Computed values

crystal  space group  case  functional  principal ¹³C hyperfine value (smallest in size) [MHz]  principal ¹³C hyperfine value (middle in size) [MHz]  principal ¹³C hyperfine value (largest in size) [MHz]  core-polarization part of the isotropic ¹³C hyperfine coupling [MHz]
4H-silicon carbide  P63mc  complex of fluorine at the carbon position and antisite carbon on the silicon sublattice, 4H polytype, charge +2, spin 1/2, on the hexagonal site of Si and the quasi-cubic site of C, about Cs symmetry, nucleus: C with 4 Si at 1.88 to 1.89 Å, 4.42 Å from the atom with the most spin, mean of 2 alike  HSE  20.5  20.5  24.9  -1.01